Calculated properties

Formula & Case & Method & Remark & ¹⁷O quadrupole coupling constant (C_Q) [MHz] & Asymmetry ηQ of the quadrupole coupling tensor \\
\hline
InGaZnO4 (amorphous, low density, 5.24 g/cm³) & O atom (bonded to 1 In and 2 Ga; 3.59 Å from the defect) at interstitial H (charge +1; as a hydroxyl; nearest metals Ga at 2.4 Å, Ga at 2.5 Å, Ga at 2.5 Å, Ga at 2.6 Å and Zn at 2.8 Å) & r2SCAN & such values missed their lab check; a learned potential made the glass & 4.14 & 0.29 \\